Computed values

Q: What does rVV10 give for C4H4N6S2 (No. 15) (at 4 GPa)?
A: The hole effective mass mh* harmonically averaged over directions is 2.078 m₀.

Task: estimate the N12-SX result for Na2Cd2PSb (No. 160).
Answer: computed lowest direct bandgap 0.203 eV

Q: What does MS2 give for Nb4HgC2As (No. 187)?
A: The D(E) averaged from about 0.2 eV below to about 0.2 eV above EF is 0.330 states/eV per atom.

Q: What does DFT (PBEsol) give for Mg2MoInO6 (No. 146)?
A: The maximum spin magnetic moment on a single atom is 0.469 μB.

Task: estimate the r2SCAN meta-GGA result for FeNi4Zn3 (No. 123) (+2% biaxial strain in the (001) plane).
Answer: D(E) averaged from about 0.2 eV below to about 0.2 eV above EF 0.472 states/eV per atom, spin polarization around the Fermi energy -37.83 % and maximum spin magnetic moment on a single atom 3.084 μB

Task: estimate the DFT (PBEsol) result for Si3GeC2 (No. 36) (-0.5% uniaxial strain along [100]).
Answer: electron effective mass 0.30 m₀

Task: estimate the MACE-MPA-0 (machine-learned potential) result for WTeO6 (No. 143).
Answer: volume 12.7 Å^3/atom

Task: estimate the DFT (PBEsol) result for Nb3CuFe2 (No. 123) (remark: doubtful: it relaxed to a cell whose proportions differ from the given one's by over 8%).
Answer: optical reflectivity at a wavelength of 589 nm 56.47 %, index of refraction at 589 nm 3.485, extinction coefficient κ (λ = 589 nm) 3.451, index of refraction at 193 nm 1.046 and extinction coefficient κ (λ = 193 nm) 2.432